Computed values

BEEF-vdW run on In₄NP₃ (Pmm2) finished: reflectance at 589 nm = 33.00 %, refractive index at 589 nm = 3.431, extinction coefficient at 589 nm = 0.922, refractive index at 193 nm = 1.402, extinction coefficient at 193 nm = 2.370
PBEsol run on Y₄PSe₂Te (P2/m) finished: reflectance at 589 nm = 26.35 %, refractive index at 589 nm = 1.926, extinction coefficient at 589 nm = 1.378, refractive index at 193 nm = 1.831, extinction coefficient at 193 nm = 2.123